Calculated properties

Task: estimate the RPBE on rescaled rev-vdW-DF2 geometries result for subsurface N_i in Mo(111) (least tightly bound of 5 adsorbed N per cell (9.7 per nm²), incorporated at its most favorable site up to 2.15 Å into the slab, with the others kept on the surface) (remark: the same calculation in rev-vdW-DF2 missed its lab check on pure metals; the layer reconstructs the surface, and other reconstructions may be lower; metastable, as a structure with one of the layer's atoms under the surface lies lower).
Answer: E_rel with respect to N_ads 1.07 eV